[EV93] PtSn₂S₅Se, neutral S vacancy (site 3 of 5) in a sheet, simulation box of 27 atoms: computed max. energy gap near E_F = 0.987 eV, computed energy gap between occupied and unoccupied states = 0.987 eV
[HSE] Cu₂K₂GeS₄ in No. 13, Si on the Ge site, 1 in every 4 substituted: computed max. energy gap near E_F = 2.728 eV, computed energy gap between occupied and unoccupied states = 2.728 eV [measured: undoped Cu2K2GeS4 (monoclinic): band gap 2.3 eV (single crystal)]
[r²SCANh] germanium(IV) selenide in No. 122, neutral Ge vacancy, simulation box of 30 atoms: computed max. energy gap near E_F = 2.591 eV, computed energy gap between occupied and unoccupied states = 2.591 eV [measured: undoped GeSe2 (amorphous): optical gap 2.2 eV (optical absorption)]
[r²SCAN] Bi₂SrO₆ in No. 162, P on the O site, 1 in every 18 substituted: computed max. energy gap near E_F = 0.596 eV, computed energy gap between occupied and unoccupied states = 0.000 eV [measured: undoped Bi2SrO6 (P-31m): optical gap 2.0 eV (diffuse reflectance)]
[PBE0-1/3] SnGe₁₁ in No. 157: computed max. energy gap near E_F = 1.513 eV, computed energy gap between occupied and unoccupied states = 1.513 eV
[r²SCAN+rVV10] Zr₃Y₄O₁₂ in No. 2, vanadium on the Zr site (site 2 of 2), 1 in every 6 substituted (remark: doubtful): computed max. energy gap near E_F = 1.750 eV
[CAM-B3LYP] ZnCd₃S₂Te₂ in No. 25, neutral S vacancy (next to 4 Cd), simulation box of 32 atoms: computed max. energy gap near E_F = 4.186 eV, computed energy gap between occupied and unoccupied states = 4.186 eV
[DFT-LDA] Cd5Zn5S8Se2 in Cm: computed max. energy gap near E_F = 0.921 eV, computed energy gap between occupied and unoccupied states = 0.921 eV
[M08-HX] AuFrCl₃ in No. 139, Te on the Cl site (site 1 of 2), 1 in every 24 substituted (remark: doubtful): computed max. energy gap near E_F = 3.496 eV, computed energy gap between occupied and unoccupied states = 3.496 eV
[HISS] Ga₂Se₂Te in No. 109: computed max. energy gap near E_F = 2.923 eV, computed energy gap between occupied and unoccupied states = 2.923 eV
[Hartree-Fock] monoclinic aluminum orthoniobate: computed max. energy gap near E_F = 13.75 eV, computed energy gap between occupied and unoccupied states = 13.75 eV
[HSE] ScCr2AlO6 in R3: computed max. energy gap near E_F = 4.403 eV, computed energy gap between occupied and unoccupied states = 4.403 eV, largest on-site spin moment = 2.887 μ_B